Simulation summary

With scalar-relativistic LDA, we obtain for an isolated Sb⁰–Cs⁰ atom pair (lowest-lying state found, unrestricted orbitals) (remark: unlike r2SCAN's) a net number of unpaired spins (0.6 Å apart) of 2, a net number of unpaired spins (0.9 Å apart) of 2 and a net number of unpaired spins (2.6 Å apart) of 0.00.
Calculations on an isolated Ni⁰–Kr⁰ atom pair (lowest-lying state found, unrestricted orbitals) with scalar-relativistic r²SCAN yield a net number of unpaired spins (0.25 Å apart) of 2, a net number of unpaired spins (0.3 Å apart) of 0.00, a net number of unpaired spins (0.35 Å apart) of 0.00, a net number of unpaired spins (0.4 Å apart) of 0.00, a net number of unpaired spins (0.45 Å apart) of 4 and a net number of unpaired spins (0.5 Å apart) of 2.
With scalar-relativistic PBE0, we obtain for an isolated Li⁰–Ta⁰ atom pair (lowest-lying state found, unrestricted orbitals) (remark: unlike r2SCAN's) a net number of unpaired spins (0.4 Å apart) of 0.00 and a net number of unpaired spins (1.6 Å apart) of 0.00.
Calculations on an isolated Nb⁰–Ir⁰ atom pair (lowest-lying state found, unrestricted orbitals) with scalar-relativistic MP2 (remark: less sure, as one determinant describes the pair poorly; unlike r2SCAN's) yield a net number of unpaired spins (2 Å apart) of 0.00.